Computed values

- TiRuTe (F-43m): PBEsol total magnetic moment per atom 0.00 μB/atom
- NO2 (P63mc): r2SCAN+D4 enthalpy of formation -0.10 eV atom⁻¹
- Y2Rh3Ge (R-3m): r2SCAN atomic volume 17.6 Å^3/atom
- Ca2OsH6 (Fm-3m): PBEsol PBEsol temperature derivative of pressure at constant volume and 300 K 3.04 MPa/K
- Pd5HgIn4 (P4/mmm): r2SCAN total magnetic moment per atom 0.00 μB/atom
- Si12O23 (C2): r2SCAN theoretical band gap Eg 4.69 eV
- Bi4Ga2Se9 (C2/m): r2SCAN+rVV10 atomic volume 28.7 Å^3/atom
- ZrPdIn (P-62m): r2SCAN+rVV10 theoretical density 9.00 g/cm³, energy relative to the most stable decomposition products -23 meV atom⁻¹, crystal binding energy relative to isolated atoms 5.04 eV atom⁻¹, density of states at the Fermi level 0.48 per eV per atom
- RuTe2 (Pa-3): r2SCAN bulk modulus K 120 GPa
- ordered Zr0.5Ti0.5S3 (Pm): r2SCAN+rVV10 (remark: without LO-TO splitting) ω_max(Γ) 573 cm-1
- CsLaGeTe4 (P21): the learned potential PET-MAD, at its own relaxed structure and not DFT's equilibrium volume predicted by a machine-learned interatomic potential 40.15 Å^3/atom, formation energy from a machine learning potential at its own optimized geometries -1.090 eV atom⁻¹, formation energy with respect to competing phases, with relaxations and energies from the same ML interatomic potential 3 meV atom⁻¹
- CaZn2Si2 (I4/mmm): PBE enthalpy of formation -0.29 eV atom⁻¹